DFT results

aqueous cleavage of the Si-H bond of Si(OSiH3)(SiH3)(OH)-H (a cluster model of silicon with oxygen) by OH⁻, extra explicit waters: 3, etchant: 1 M, mechanism: associative; ωB97M-V/SMD//B3LYP-D4 (remark: this method missed its lab check); Gibbs free energy of activation ΔG‡ at 25 °C for the greatest climb from the reactants or any previously reached minimum: 45.0 kJ mol⁻¹; log10 of the per-bond transition state theory rate in s⁻¹ at 25 °C in 1 M etchant: 4.9; log k2 (Eyring, per bond, k2 in M⁻¹ s⁻¹, 25 °C, infinite dilution): 7.6
HF-induced splitting of NbO(OH)2-ONbO(OH)2 (Nb2O5 model cluster) at its Nb–O bond with H3O⁺ as co-reactant under aqueous conditions, reactants plus 3 explicit H2O, preformed etchant complex conc. 1 M, incoming group attaches to the metal first; ωB97M-V/SMD//B3LYP-D4 (remark: this method missed its lab check; the metal has fewer neighbors than in many solids, so may react far more easily than its film; the metal may hold too few waters; ωB97M-V's barriers on metals are below measured ones; forms with a further bridge, which can be much lower, were left out); Gibbs free energy of activation ΔG‡ at 25 °C for the greatest climb from the reactants or any previously reached minimum: 33.5 kJ mol⁻¹; common logarithm of the transition-state theory (TST) rate per bond per second with 1 molar pre-associated etchant at 25 °C: 6.9
the aqueous cleavage of the Si-Ge bond of Si(GeH3)F2-GeH3 (a cluster model of SiGe) by OH⁻, 3 further explicit waters, etchant at 1 mol/L, an alternative to the lowest path found, associative path; ωB97M-V/SMD//B3LYP-D4 (remark: this method missed its lab check; rough, as a constrained structure stands in for a saddle; ωB97M-V's barriers for Ge and SiGe are far above those from measured etch rates); Gibbs free energy of activation ΔG‡ at 25 °C for the greatest climb from the reactants or any previously reached minimum: 42.5 kJ mol⁻¹
aqueous cleavage of the Hf-O bond of Hf(OH)3-OTi(OH)3 (a cluster model of doped or mixed HfO2) by HF, 3 additional explicit waters, etchant concentration 1 mol/L, via initial coordination of the entering group to the metal; ωB97M-V/SMD//B3LYP-D4 (remark: this method missed its lab check; the metal has fewer neighbors than in many solids, so may react far more easily than its film; the metal may hold too few waters; ωB97M-V's barriers on metals are below measured ones; forms with a further bridge, which can be much lower, were left out); Gibbs free energy of activation ΔG‡ at 25 °C for the greatest climb from the reactants or any previously reached minimum: 70.0 kJ mol⁻¹; log10 of the per-bond transition state theory rate in s⁻¹ at 25 °C in 1 M etchant: 0.5
GeHF2-GeH3 + H2O2 reaction in water (Ge–Ge bond oxidation, Ge cluster model), 3 additional explicit water molecules, 1 M etchant, stepwise oxidation; ωB97M-V/SMD//B3LYP-D4 (remark: this method missed its lab check; ωB97M-V's barriers for Ge and SiGe are far above those from measured etch rates); Gibbs free energy of activation ΔG‡ at 25 °C for the greatest climb from the reactants or any previously reached minimum: 117.9 kJ mol⁻¹; log10 of the per-bond transition state theory rate in s⁻¹ at 25 °C in 1 M etchant: -7.9; log k2 (Eyring, per bond, k2 in M⁻¹ s⁻¹, 25 °C, infinite dilution): -7.9
the aqueous cleavage of the Si-N bond of Si(NHSiH3)2(OH)-NHSiH3 (a cluster model of silicon nitride) by water, 3 further explicit waters, in pure water, an alternative to the lowest path found, associative path; ωB97M-V/C-PCM//B3LYP-D4 (remark: this method missed its lab check; ωB97M-V's Si-N barriers are far below those from measured etch rates); Gibbs free energy of activation ΔG‡ at 25 °C for the greatest climb from the reactants or any previously reached minimum: 112.7 kJ mol⁻¹
HF-induced splitting of ZrF3-OZr(OH)3 (ZrO2 model cluster) at its Zr–O bond with H3O⁺ as co-reactant under aqueous conditions, 3 further explicit waters, etchant at 1 mol/L, its parts already together, a second alternative to the lowest path found, a path on which the metal first binds the new group; r²SCAN-D4/SMD//B3LYP-D4 (remark: this method missed its lab check; the metal has fewer neighbors than in many solids, so may react far more easily than its film; the metal may hold too few waters; ωB97M-V's barriers on metals are below measured ones; forms with a further bridge, which can be much lower, were left out); Gibbs free energy of activation ΔG‡ at 25 °C for the greatest climb from the reactants or any previously reached minimum: 59.9 kJ mol⁻¹
the aqueous cleavage of the Si-O bond of Si(OSiH3)(OH)2-OH (a cluster model of SiO2) by HF, 3 further explicit waters, etchant at 1 mol/L, associative path; ωB97M-V/SMD//B3LYP-D4 (remark: this method missed its lab check); Gibbs free energy of activation ΔG‡ at 25 °C for the greatest climb from the reactants or any previously reached minimum: 54.9 kJ mol⁻¹; log10 of the per-bond transition state theory rate in s⁻¹ at 25 °C in 1 M etchant: 3.2; log k2 (Eyring, per bond, k2 in M⁻¹ s⁻¹, 25 °C, infinite dilution): 3.2
breaking of the Si-N bond by F⁻(aq) in silicon nitride modeled as the cluster Si(OH)3-NH2, 2 additional explicit H₂O, etchant at 1 mol L⁻¹, alternative pathway (associative) rather than the lowest found; ωB97M-V/SMD//B3LYP-D4 (remark: this method missed its lab check; ωB97M-V's Si-N barriers are far below those from measured etch rates); Gibbs free energy of activation ΔG‡ at 25 °C for the greatest climb from the reactants or any previously reached minimum: 35.4 kJ mol⁻¹
the aqueous cleavage of the Si-O bond of Si(OH)3-OGa(OH)2(H2O) (a cluster model of a silicate of Ga) by water (helped by H3PO4), 3 further explicit waters, etchant at 1 mol/L, associative path; LC-ωPBE-D3(BJ)/SMD//B3LYP-D4 (remark: this method missed its lab check; the metal has fewer neighbors than in many solids, so may react far more easily than its film; the metal may hold too few waters; forms with a further bridge, which can be much lower, were left out); Gibbs free energy of activation ΔG‡ at 25 °C for the greatest climb from the reactants or any previously reached minimum: 77.2 kJ mol⁻¹; log10 of the per-bond transition state theory rate in s⁻¹ at 25 °C in 1 M etchant: -0.7
aqueous cleavage of the Si-O bond of SiF3-OH by OH⁻, extra explicit waters: 3, etchant: 1 M, mechanism: associative; r²SCAN-D4/SMD//B3LYP-D4 (remark: this method missed its lab check); Gibbs free energy of activation ΔG‡ at 25 °C for the greatest climb from the reactants or any previously reached minimum: 55.1 kJ mol⁻¹; log10 of the per-bond transition state theory rate in s⁻¹ at 25 °C in 1 M etchant: 3.1
aqueous oxidation of the Si-Si bond of Si(OH)3-SiH2BH3⁻ (a cluster model of boron-doped silicon) by H2O2, 3 extra explicit H2O, [etchant] = 1 M, one-step oxidation, not the lowest path found; ωB97M-V/SMD//B3LYP-D4 (remark: this method missed its lab check); Gibbs free energy of activation ΔG‡ at 25 °C for the greatest climb from the reactants or any previously reached minimum: 128.7 kJ mol⁻¹